Calculated properties

ordered SnSe0.75S1.25, 2D sheet by LDA → calculated VBM–CBM gap 0.91 eV